According to r2SCAN+rVV10, orthorhombic NH4CaBr3 [Pnma] has a splitting of the top two valence bands of 0.00 eV.
At the r2SCAN level, Sr2PaVS6 [P21/c] shows a main component Vzz of the EFG tensor at Sr of -2.67 ×10²¹ V/m², an EFG asymmetry (Sr) of 0.24, a size of the Sr NMR quadrupolar coupling CQ of 19.7 MHz, a frequency of the uppermost Sr NQR line of 3.27 MHz, a main component Vzz of the EFG tensor at V of -6.45 ×10²¹ V/m² and an EFG asymmetry (V) of 0.26.
According to r2SCAN+rVV10, triclinic Cs2AgSe6 [P-1] has a DOS at the Fermi level of 0.21 per eV per atom.
According to r2SCAN, EuNi5 [P6/mmm] has a partial DOS of Eu 5d states at EF per eV and Eu atom of 0.22, a partial DOS of Eu 4f states at EF per eV and Eu atom of 3.08 and a partial DOS of Ni 3d states at EF per eV and Ni atom of 0.99.